Calculated properties

Formula, Symmetry, Case, Functional, Remark, Result
tungsten, "Im-3m, #229", "Be diffusion by exchange with a vacancy, W-site substitutional–vacancy pair, vacancy also on the W site", optB86b-vdW on r²SCAN geometries, not checked against measurements, "Em (3D) 1.70 eV; highest transition-state energy among the impurity hops, referenced to the ground-state impurity–vacancy complex 0.24 eV; solute–vacancy binding enthalpy at 0 K (positive when the pair is bound) 0.00 eV"
V_Mo at C11b MoSi2(101) surfaces terminated by Si, -, ideal surface with the energetically preferred termination, DFT-r2SCAN, this method missed its lab check on pure metals' adatoms; its lowest form is Si vacancy plus Si on Mo's site; a lower path may exist; may depend on the cell's size; may not be converged with the cell's size; uses lower magnetic states in which it wasn't relaxed; this ideal face wouldn't be stable in equilibrium, "migration energy Em for motion along [010] 2.65 eV; sum of formation and migration energies for diffusion along [010], stoichiometric composition at 300 °C 3.20 eV; hopping barrier along [010] measured from the deepest metastable state on the hop path 2.52 eV; saddle-point energy for hopping along [010], referenced to the unreconstructed defect 2.20 eV; diffusion barrier Em perpendicular to [010] 4.01 eV; diffusion activation energy normal to [010], including the defect formation energy, for the stoichiometric crystal at 300 °C 4.57 eV"
diffusion of the pair of substitutional Al and a vacancy on Ti sites along the (011) twin boundary in C54 TiSi2, -, a < b < c, DFT-PBEsol, not checked against measurements, ΔEm ([01-1]) 2.96 eV